Simulation summary

Calculations on ClF3 adsorbed on Ru(0001), with a full layer of H in fcc hollows (coverage 0.99 per nm², intact) with r²SCAN+rVV10 (remark: at best metastable, as a reacted form is lower in r2SCAN+rVV10) yield a shortest bond from adsorbate Cl to surface Ru of 3.09 Å and a largest change in Cl-F bond length on adsorption of 0.103 Å. Calculations on Cl2 adsorbed on bare RuAl(110) (coverage 1.00 per nm², reacted: split into 2 × Cl (on Al and Ru), 1 Cl-Cl bond opened) with RPBE yield a shortest bond from adsorbate Cl to surface Ru of 2.52 Å.